First-principles data

1. homogeneous gas reaction in which Ni(CO)3 oxidatively adds CH3OH to afford NiH(CH3O)(CO)3: ωB97X-D3(BJ) (remark: the path may end in a higher isomer of the product) Hirshfeld partial charge on Ni in the reaction product 0.05 e
2. homogeneous gas reaction in which Ni(CO)3 oxidatively adds CH3CH2I to afford Ni(C2H5)I(CO)3: ωB97X-D3(BJ) (remark: the path may end in a higher isomer of the product) Hirshfeld partial charge on Ni in the reaction product 0.00 e